| Compound | Space group | Case | Functional | Density of states within about 0.4 eV of the Fermi level [states/eV per atom] |
|---|---|---|---|---|
| A15 Nb3Au | - | - | r²SCAN+SOC | 1.134 |
| trigonal Cu2Al3 | P-3m1, no. 164 | Sn-on-Al substitution (6-fold site), site fraction 1/18 | GGA-PBEsol | 0.283 |